crystal & symmetry & system & method & remark & calculated energy gap [eV] \\
\hline
GaPd₂SrSi(100) surface & #129 & film thickness 8.6 Å & DFT (LDA) & - & 0.00 \\
Y₂CSe & #166 & - & DFT-r2SCAN & doubtful: the gap is so narrow that the bands may be crossed or inverted & 0.10 \\